According to r2SCAN, cubic Ga₄As₃N [P4̄3m] has a mean density of states in a window of roughly ±0.4 eV centred on EF of 0.144 states/eV per atom and an energy of mixing ΔE_mix (reference states: GaAs and GaN, both in space group F4̄3m) of 217.7 meV atom⁻¹.